Q: What does BEEF-vdW give for Ru₃Co₂Rh₃ (Pmm2) (remark: doubtful: it includes the strain energy of another functional's geometry)?
A: The mixing energy relative to Ru₃Rh₅ and Ru₃Co₅ in the Pmm2 structure is 23.95 meV/atom.